DFT results

ZnMgSSe (#156), (0001)-plane biaxial strain: +2.4%, cell clamped out of plane by PBE -> computed smallest valence-to-conduction band gap at the same k-point 1.879 eV
ZnTe (F-43m), at 3 GPa by PBEsol -> computed smallest valence-to-conduction band gap at the same k-point 1.495 eV; vs experiment: ZnTe (F-43m) at ambient pressure: band gap = 2.28 eV (298 K)
CSi9 (Cm), -2.4% uniaxial strain along [001] by r2SCAN -> maximum first-shell bond length around silicon 2.369 Å, average Poisson strain 0.450 %
AlGa4InN6 (#156), uniaxial strain ∥ [0001]: -1% by PBEsol -> direction-averaged hole mass mh (harmonic mean) 0.621 m₀, energy relative to the unstrained structure 1.249 meV atom⁻¹, tension-positive uniaxial stress -3.257 GPa